Calculated properties

sanbornite (BaSi2O5) was studied in r²SCAN (remark: of the electrons alone, at long wavelengths), where its refractive index n equals 1.62 and its birefringence Δn equals 0.0281. In experiments on it, the refractive index is 1.617 (sanbornite (β, orthorhombic), at 589 nm, single value for biaxial crystal).